First-principles data

| Compound | Case | Theory | Remark | ¹¹⁵In C_Q [MHz] |
|---|---|---|---|---|
| reduced-density amorphous InGaZnO₄ (ρ = 4.75 g cm⁻³) | In atom (bonded to 5 O; to 6 O without the defect; 2.73 Å from the defect) at an O vacancy (charge +2; the missing O was bonded to 2 In and 1 Ga; nearest metals Ga at 1.7 Å, In at 2.5 Å, In at 2.7 Å, Zn at 3.1 Å and In at 3.4 Å) | HSE06 on r2SCAN geometries | such values missed their lab check, which had only other elements; a learned potential made the glass | 310 |